Computed values

With DD-RSH-CAM, we obtain for an erbium-on-molybdenum substitution in 2H-molybdenum diselenide (remark: a charge may not be stable; this method missed its lab check; 4f levels left out) a transition level above valence band (-2/-3) of 1.31 eV and a transition level below conduction band (-2/-3) of 0.08 eV.

With DD-r²SCAN, we obtain for Sr on Hf's site next to Ti on Hf's site in HfZrO4 [Pc] (an ordered alloy, in its lowest form at each charge) (remark: the pair may not be bound; not checked against measurements) a transition level above valence band (-2/-3) of 4.55 eV, a pressure coefficient of the transition level's height above the valence band (-2/-3) of 25 meV/GPa and a pressure coefficient of the transition level's depth below the conduction band (-2/-3) of -11 meV/GPa.

With HSE06 hybrid DFT, we obtain for an interstitial fluorine atom in B-niobium pentoxide (remark: a lower state may be missing; the host's gap is unsure; the guest may have taken a host atom's site; this method missed its lab check) a transition level above valence band (+4/+2) of 1.24 eV, a transition level below conduction band (+4/+2) of 2.84 eV, a transition level above valence band (+2/+1) of 2.01 eV, a transition level below conduction band (+2/+1) of 2.07 eV, a transition level above valence band (+1/-1) of 2.18 eV and a transition level below conduction band (+1/-1) of 1.90 eV.

Calculations on an oxygen-on-carbon substitution in 3C-silicon carbide [F-43m] (net spin 0 μB at charge +2 and 1 μB at charge +1) with DD-r²SCAN yield a transition level above valence band (+2/+1) of 2.13 eV and a transition level below conduction band (+2/+1) of 0.47 eV.